Computed values

With rev-vdW-DF2, we obtain for hexagonal WSe2 (space group P6_3/mmc) (polytype 2H, shear plane (0001), shear direction [1-100], other σij = 0) (remark: not checked against measurements) an engineering shear strain γ at the ideal shear strength of 5.2 %.
With r²SCAN molecular dynamics, we obtain for the recoil ejection of HfCl from the surface of amorphous HfO2 with 6.7 OH per nm², then modified (added HCl: 0.8 per nm²) (kick along the outward normal to the group HfCl as a whole, which has 6 Hf-O bonds to the surface and whose Hf lies 3.26 Å below the highest atom, 1.19 nm² cell at 0 K, one trajectory after a recoil of 20.41 eV, the departing fragment being the kicked atoms with any ligands that hung on them, less any that have broken away) (remark: may be off, as the trajectory didn't conserve energy well; a learned potential made the glass) a total on-site magnetic moment of the departing fragment's atoms at 125.8 fs of 0.00 μB, a total on-site magnetic moment of the departing fragment's atoms at 154.3 fs of 0.00 μB, a total on-site magnetic moment of the departing fragment's atoms at 182.8 fs of 0.00 μB, a total on-site magnetic moment of the departing fragment's atoms at 212.8 fs of 0.00 μB, a total on-site magnetic moment of the departing fragment's atoms at 245.8 fs of 0.00 μB and a total on-site magnetic moment of the departing fragment's atoms at 283.3 fs of 0.00 μB.
Calculations on Mo on Al's site in wurtzite AlN (space group P63mc) (charge +1, spin 1, about C3v symmetry, nucleus: Al with 4 N at 1.89 to 1.91 Å, 3.22 Å from the atom with the most spin, mean of 3 alike) with PBEsol on HSE06 geometries yield a ²⁷Al quadrupolar coupling constant of 2.02 MHz and a spin-up minus spin-down electron count in the atom's Voronoi cell of 0.013 electrons.
Calculations on the band of the symmetric C-H stretch of CH3 bonded to N (2 modes per cell) at the reacting site after the step SiMe3(NMe2) → SiMe3* + NMe2* on bare α-quartz SiO2(0001) reconstructed with surface Si-O-Si bridges (simulation cell of 1.4 nm²) with r²SCAN+rVV10 (remark: such values missed their lab check in r2SCAN+rVV10; the product may have lower forms) yield a lowest harmonic frequency in the band of 2974 cm-1, a highest harmonic normal-mode frequency within the band of 2981 cm-1, a vibrational wavenumber (harmonic, probing field normal to the surface) of 2981 cm-1 and a harmonic vibrational frequency (E ∥ surface) of 2976 cm-1.
With r²SCAN+rVV10, we obtain for Sb substituting for Si at the coincidence interface of C54 TiSi2(001) with two sheets of graphene (substituting on the most compressed Si site, one solute atom per 0.59 nm², matched at 1:4 surface cells, rotated by 0.1°, graphene strained by -2.8% and -3.4%, with a the shortest axis and c the longest) (remark: not checked against measurements; an idealized interface, with no sites tried inside the graphene) a segregation energy relative to a substitutional site in bulk TiSi2 (negative = favorable segregation) of 0.37 eV.
With r²SCAN ΔSCF on r²SCAN+rVV10 geometries, we obtain for an N atom (in C9H17N2Zr; bonded to 2 C and Zr; one of 2 alike) of the adsorbed product of the step Ge-H* + ZrCp(NMe2)3 → Ge-Zr(C5H5)(NMe2)2* + HNMe2 on Ge(100)-(2×1) with two H atoms per dimer, one at each end (adsorbed at a surface density of 0.78 × 10¹⁴ per cm²) (remark: its lab check passed, but had no case like this; the product may have lower forms) an EB(N 1s) (adsorbate-free surface E_vac = 0, calibrated to one experimental line) of 402.70 eV.
With CCSD(T)//ωB97X-D3(BJ), we obtain for the gas-phase dissociation SiMe3(tBu) → SiMe3 + tBu (remark: not checked against measurements) a D_0 of 3.60 eV.
Calculations on the reaction Ru(CH2CHCHCH2)(PhEt)* → Ru(CH2CHCCH2)(PhEt)* + H* on Ru(10-15) precovered with 11.8 H per nm² (1.69 nm² cell, PhEt: ethylbenzene) with harmonic transition-state theory on optB88-vdW//rev-vdW-DF2 (remark: the same calculation in rev-vdW-DF2 missed its lab check on clean surfaces' barriers; may be too fast, as any rise to the separated fragments isn't counted) yield a log10 γ (reaction probability per gas-phase collision with the surface, no blocking by the layer, 300 °C) of 0.0.
With PBEsol on HSE06 geometries, we obtain for the O_i–Ga_Al center in sapphire (Al2O3) (charge -1, spin 1/2, about C1 symmetry, nucleus: Ga with 6 O at 1.90 to 2.15 Å, part of the defect, 4.08 Å from the atom with the most spin) (remark: this charge is never the stable one) a nuclear quadrupole coupling constant (NQCC) of gallium-69 of 22.5 MHz and a spin-up minus spin-down electron count in the atom's Voronoi cell of 0.007 electrons.
Calculations on an In atom (bonded to 5 O; 3.03 Å from the defect) at an O vacancy holding two H (charge +2; as one H on metal and a hydroxyl; the missing O was bonded to 3 In; nearest metals In at 1.9 Å, In at 2.3 Å, In at 2.7 Å, Zn at 3.3 Å and Zn at 3.4 Å) in In-Zn-O in the amorphous phase (In:Zn at. ratio 1:1) with HSE06 on r²SCAN geometries (remark: such values missed their lab check, which had only other elements; a learned potential made the glass; includes a lasting rearrangement of the glass) yield a nuclear quadrupole interaction constant C_Q(¹¹⁵In) of -374 MHz.
Calculations on the Cl_O–Ca_Zr center in monoclinic ZrO2 (charge 0, spin 1/2, on the O site with 3 Zr at a mean 2.09 Å, about C1 symmetry, nucleus: Zr with 7 O at 2.06 to 2.24 Å, 2.22 Å from the atom with the most spin) with hybrid DFT (HSE06) (remark: this charge is never the stable one; the isotropic part lacks core polarization) yield a ⁹¹Zr anisotropic hyperfine coupling constant b (A∥ = a + 2b) of -0.80 MHz.
With r²SCAN + Kubo-Greenwood on PBEsol geometries, we obtain for randomly distributed F_Rh substitutional defects in cubic Rh (space group Fm-3m) (N_defects/N_sites = 5.8/100, static ions, directional average) (remark: many defects may have changed form on relaxing) a residual resistivity ρ0 of 21.7 uOhm cm and a residual resistivity per unit defect concentration of 3.8 μΩ cm per % of sites.
Calculations on an F atom (in F5Ta; bonded to Ta, and to Si of the surface) of reacted TaF5 (turned into ClF5Ta (with Cl from the slab, on Si)) on Si(100)-(2×1) with two Cl atoms per dimer, one at each end (adsorbed at a surface density of 0.85 × 10¹⁴ per cm²) with r²SCAN on r²SCAN+rVV10 geometries (remark: other products may be lower) yield a ground-state Bader charge of F of -0.87 e, an atoms-in-molecules (AIM) charge on F with the core vacancy present and its charge counted of -0.10 e and an adsorbate Bader electron gain in the core-hole state (overstates charge transfer) of 0.21.
Calculations on an ordered alloy with Hf substituting for 1 of 16 W atoms in W (space group Im-3m) (uncharged W15Hf ordered cell, symmetry Pm-3m, pulled along [100] under uniaxial stress) with RPBE yield a tensile stress (true) at 1% extension of 3.70 GPa, a tensile stress (true) at 2.5% extension of 8.76 GPa, a tensile stress (true) at 5% extension of 15.7 GPa, a tensile stress (true) at 7.5% extension of 20.7 GPa, a tensile stress (true) at 10% extension of 24.1 GPa and a tensile stress (true) at 12.5% extension of 26.1 GPa.
Calculations on the removal of one surface atom as IrI3(g) on I/Ir(100) with 10.2 I atoms nm⁻² adsorbed on the originally clean surface (cell area 1.18 nm²) with RPBE//r²SCAN+rVV10 (remark: not checked against measurements; a rebuilt layer, which a real surface needn't reach; an upper bound) yield a removal energy of the most easily removed site found, with surface species providing any ligands of 1.63 eV.
Calculations on a Zn_Hf center in tetragonal HfSiO4 (space group I4_1/amd) (charge -1, spin 1/2, about Cs symmetry, nucleus: O with 1 Si at 1.57 Å and 1 Hf at 2.09 Å, 2.54 Å from the atom with the most spin) with hybrid DFT (HSE06) (remark: this charge is never the stable one) yield an oxygen-17 hyperfine interaction tensor eigenvalue closest to zero of 3.69 MHz, an intermediate-magnitude principal value of the ¹⁷O hyperfine tensor of 3.94 MHz, a largest-magnitude principal value of the ¹⁷O hyperfine tensor of -46.8 MHz and a core spin-polarisation contribution to A_iso(¹⁷O) of 14.1 MHz.
With harmonic transition-state theory on r²SCAN+rVV10//rev-vdW-DF2, we obtain for the reaction Al(Me-amd)(CH3)2* → Al(CH3)2* + Me-amd* on Co(0001) (Me-amd: N,N'-dimethylacetamidinate) (remark: the same calculation in rev-vdW-DF2 missed its lab check on barriers) a log10 kf(200 °C) in s⁻¹ of 10.5, a log10 kf(300 °C) in s⁻¹ of 11.0, a log10 kf(400 °C) in s⁻¹ of 11.3, a log₁₀(k_−1/s⁻¹), reverse step, per site with θ = 1 for each reacting adsorbate, T = 300 °C of 11.3 and a reactive sticking coefficient at 300 °C (log10) of 0.0.
With optB88-vdW//rev-vdW-DF2, we obtain for SiH2I2 adsorbed on Si-terminated C54-TiSi2(111) precovered with 8.8 Si per nm² (1.36 nm² cell) (remark: the same calculation in rev-vdW-DF2 missed its lab check on clean surfaces) a chemisorption or physisorption energy (negative if bound) of -0.66 eV.
With HSE06 on r²SCAN geometries, we obtain for a Ga atom (bonded to 5 O; 3.16 Å from the defect) at interstitial H (charge -1; as H on metal; nearest metals Ga at 1.6 Å, Zn at 2.4 Å, Ga at 2.8 Å, Zn at 2.9 Å and Ga at 3.0 Å) in a-InGaZnO (In:Ga:Zn = 1:4:1) (remark: such values missed their lab check; a learned potential made the glass; usually not the lowest form at this charge) a nuclear quadrupole coupling constant C_Q of ⁷¹Ga of -19.5 MHz.
Calculations on interstitially incorporated C close to where the Al2O3 film meets the 4H-SiC(0001) substrate (4.4 Å deep in a-Al2O3 on C-face 4H-SiC (000-1), interface 2, bonded to 1 Al and 2 O in charge state +2, to 3 Al and 1 O in charge state -2) with HISS (remark: one site in one model; includes a wider rearrangement of the stack; the defect moves or rebonds away from this site; the same calculation in HSE06 missed its lab check) yield a position of the -1/-2 charge transition level relative to the valence-band maximum of 4H-SiC of 2.84 eV.
With DFT (PBEsol), we obtain for the band of the symmetric N-H stretch of NH2 bonded to Hf (3 modes per cell) at the reacting site after the step N-HfCl(NH2)2* + NH3 → N-Hf(NH2)3* + HCl (earlier: HfCl4 binds at N-H and loses Cl as HCl, then NH3 replaces the grafted group's Cl with NH2, releasing HCl (twice)) on β-Si3N4(0001) surface terminated with 6.0 NH2 and 6.0 NH per nm² (simulation cell of 1.5 nm²) (remark: such values missed their lab check in r2SCAN+rVV10; the product may have lower forms) an intensity-weighted mean harmonic frequency of 3397 cm-1.
Calculations on a Cl atom (bonded to 3 Ta of the surface) of reacted MoO2Cl2 (split into ClMo (on Ta), 2 × O (on Ta) and Cl (on Ta)) on bare θ-TaN(0001), ending in Ta (coverage 1.12 per nm²) with r²SCAN+rVV10 (remark: the surface is metastable, as it has a lower form; other products may be lower) yield a minimum adsorbate–substrate bond length d(Cl–Ta) of 2.50 Å, a longest Cl–Ta bond length to the surface of 2.54 Å and a height above the topmost non-hydrogen atom of the adsorbate-free surface of 1.8 Å.
With r²SCAN ΔSCF on HSE06 geometries, we obtain for an O atom (bonded to 3 Ge at 1.84 to 2.00 Å; 5.1 Å from the defect's centre; 1.9 Å into the amorphous GeO2 from the interface) at an O vacancy (charge 0; 4.9 Å into the amorphous GeO2 from the interface) in a stack of GeO2 on (001)-oriented Ge (remark: atoms' shifts narrowly missed their lab check; one small model of the interface; atoms move off their sites; not converged with the cell's size) an oxygen 1s binding energy minus its average over the interior of the amorphous GeO2 lacking the defect of 0.83 eV.
Calculations on an O atom (bonded to 1 In and 2 Ga; 2.76 Å from the defect) at interstitial H (charge +1; as a hydroxyl; nearest metals Ga at 2.5 Å, In at 2.6 Å, Ga at 2.6 Å, In at 2.7 Å and In at 2.8 Å) in amorphous In-Ga-Zn oxide (In:Ga:Zn = 3:2:1) with DFT (r2SCAN) (remark: not checked against measurements; a learned potential made the glass; without the cell's charged background, about 0.2 eV higher per unit of positive charge; with the core hole its sign may differ) yield an initial-state O 1s core-level shift (CLS) from the mean O binding energy in the defect-free film of -0.87 eV and an initial-state O 1s core-level binding energy shift relative to the same atom in the defect-free structure of -0.28 eV.